Task: estimate the GGA-PBE result for LiHV2O6 (space group No. 146) (lattice fixed to that of LiHNb2O6) (remark: without LO-TO splitting).
Answer: ω_max(Γ) 1170 cm⁻¹